Formula & Space group & System & Theory & Result \\
\hline
L10 NiFe & P4/mmm & -1.2% biaxial strain in the (001) plane & MACE-MPA-0 (machine-learned potential) & energy relative to the unstrained structure 3.024 meV atom⁻¹; mean in-plane normal stress in the tension-positive convention -3.632 GPa \\
GeSi3O8 & P2/m & - & r2SCAN+D3(BJ) & computed smallest valence-to-conduction band gap at the same k-point 4.165 eV \\